First-principles data

tetragonal InSn3 (I4/mmm)
functional: PBE
remark: doubtful
energy of mixing from In and Sn in the I4/mmm structure: 0.631 meV/atom